DFT results

When H_i–N_O in quartz (O2Si) (space group P3_221, No. 154) (charge +1, spin 1/2, about C1 symmetry, nucleus: O with 2 Si at 1.61 to 1.62 Å, 3.26 Å from the atom with the most spin) is calculated with DD-PBE0 on HSE06 geometries, the isotropic part of the ¹⁷O hyperfine tensor is -2.21 MHz, the axial component of the ¹⁷O hyperfine tensor, (A∥ − A_iso)/2 is -0.94 MHz, the ¹⁷O quadrupolar coupling constant CQ is -5.33 MHz and the spin-up minus spin-down electron count in the atom's Voronoi cell is 0.004 electrons.